r²SCAN predicts that RbAl(HPO3)2 [P-3m1, No. 164] has a stabilisation energy of the self-trapped hole relative to the delocalised hole of 0.39 eV and an energy of the self-trapped hole level above the valence band maximum of 1.56 eV.

r²SCAN gives Cs2CaCl4 (cesium calcium chloride) [I4/mmm, No. 139] a stabilisation energy of the self-trapped hole relative to the delocalised hole of 1.14 eV and an energy of the self-trapped hole level above the valence band maximum of 3.08 eV.

r²SCAN+rVV10 gives gallium orthovanadate [Cmcm, No. 63] a stabilisation energy of the self-trapped hole relative to the delocalised hole of 0.18 eV and an energy of the self-trapped hole level above the valence band maximum of 1.00 eV.

r²SCAN predicts that delafossite LaCuO2 [R-3m, No. 166] has a stabilisation energy of the self-trapped hole relative to the delocalised hole of 0.42 eV and an energy of the self-trapped hole level above the valence band maximum of 1.03 eV.

r²SCAN+rVV10 gives RbSrCl3 (rubidium strontium chloride) [Pnma, No. 62] a stabilisation energy of the self-trapped hole relative to the delocalised hole of 1.19 eV, an energy of the self-trapped hole level above the valence band maximum of 3.19 eV and a hole polaron hopping barrier of 0.26 eV.

r²SCAN gives K2Na5O2Br3 [I4/mmm, No. 139] a stabilisation energy of the self-trapped hole relative to the delocalised hole of 0.68 eV and an energy of the self-trapped hole level above the valence band maximum of 1.53 eV.

r²SCAN predicts that orthorhombic lanthanum scandium oxide has a stabilisation energy of the self-trapped hole relative to the delocalised hole of 0.36 eV and an energy of the self-trapped hole level above the valence band maximum of 1.21 eV.

r²SCAN gives RbBr2F [P-6m2, No. 187] a stabilisation energy of the self-trapped hole relative to the delocalised hole of 1.05 eV and an energy of the self-trapped hole level above the valence band maximum of 2.54 eV.

r²SCAN predicts that cubic rubidium magnesium trifluoride has a stabilisation energy of the self-trapped hole relative to the delocalised hole of 1.31 eV and an energy of the self-trapped hole level above the valence band maximum of 4.02 eV.

r²SCAN predicts that KScO2 (potassium scandium oxide) [R-3m, No. 166] has a stabilisation energy of the self-trapped hole relative to the delocalised hole of 0.43 eV and an energy of the self-trapped hole level above the valence band maximum of 1.46 eV.

r²SCAN predicts that Ca2YO2(PO4) [Cmc2_1, No. 36] has a stabilisation energy of the self-trapped hole relative to the delocalised hole of 0.79 eV and an energy of the self-trapped hole level above the valence band maximum of 2.23 eV.

r²SCAN+rVV10 predicts that diarsenic trioxide [Pna2_1, No. 33] has a stabilisation energy of the self-trapped hole relative to the delocalised hole of 0.14 eV and an energy of the self-trapped hole level above the valence band maximum of 1.05 eV.

r²SCAN gives orthorhombic calcium hafnium oxide [Pnma, No. 62] a stabilisation energy of the self-trapped hole relative to the delocalised hole of 0.66 eV and an energy of the self-trapped hole level above the valence band maximum of 1.89 eV.